Simulation summary

NaZn4As3 (R-3m), under uniaxial strain of +1.6% in the [11-20] direction, other dimensions fixed | PBEsol | electronic DOS in a window of about ±0.2 eV centered on the Fermi energy 0.059 states/eV per atom | E(ε) − E(0) 1.384 meV per atom | σ (uniaxial, tension positive) 1.638 GPa
NbRe2S4Se2 (P3m1) | LDA | electronic DOS in a window of about ±0.2 eV centered on the Fermi energy 0.750 states/eV per atom
Ti2Cr (I4/mmm), biaxial ε_∥ = -3%, (001) plane | PBEsol | electronic DOS in a window of about ±0.2 eV centered on the Fermi energy 1.736 states/eV per atom | Fermi velocity averaged over the Fermi surface 2.454 10⁵ m/s | E(ε) − E(0) 21.16 meV per atom | ⟨σ_∥⟩ (tension positive) -7.723 GPa
CsMg2Sn2As3 (Pmmm) | revTPSS | electronic DOS in a window of about ±0.2 eV centered on the Fermi energy 0.165 states/eV per atom
Y3Ir2AgIn3 (P-62m), at 8 GPa | r²SCAN | electronic DOS in a window of about ±0.2 eV centered on the Fermi energy 0.583 states/eV per atom
Al2GeO (I-42d) | PBEsol | electronic DOS in a window of about ±0.2 eV centered on the Fermi energy 0.085 states/eV per atom
Ru2Ir3Co (Amm2), uniaxial strain ε = -1% along [100] | LDA | electronic DOS in a window of about ±0.2 eV centered on the Fermi energy 1.068 states/eV per atom | spin polarization near the Fermi level -0.32 % | highest spin moment of any atom 0.526 μ_B
YMgAl4 (F-43m) | AM05 | electronic DOS in a window of about ±0.2 eV centered on the Fermi energy 0.704 states/eV per atom
NbMoPtNi (Pmmm) | SCAN | electronic DOS in a window of about ±0.2 eV centered on the Fermi energy 0.711 states/eV per atom | Fermi velocity averaged over the Fermi surface 3.983 10⁵ m/s
Zr6CrAs2 (P-62m), at 20 GPa | MS-PBEl | electronic DOS in a window of about ±0.2 eV centered on the Fermi energy 0.652 states/eV per atom
ZrTi2N3 (I4/mmm), -1.5% uniaxial strain along [110] | MVS | electronic DOS in a window of about ±0.2 eV centered on the Fermi energy 0.372 states/eV per atom
Zr4CuAl (P4/mmm) | r²SCAN | electronic DOS in a window of about ±0.2 eV centered on the Fermi energy 0.812 states/eV per atom